PET-MAD-S 1.6 (machine-learned potential) run on Pt7Al in Fm-3m, neutral Pt vacancy (next to 2 Al and 10 Pt), 32-atom cell, Al-rich growth conditions finished: defect formation energy = 0.85 eV